DFT results

| formula | theory | shortest C-Cu distance (adsorbate C, surface Cu) [Å] | longest C–C bond in the adsorbed species [Å] | C-H bond length of the adsorbed species [Å] | C-O bond length of the adsorbed species [Å] |
|---|---|---|---|---|---|
| CCHCO_ads on copper (111) | rev-vdW-DF2 | 1.92 | 1.42 | 1.09 | 1.16 |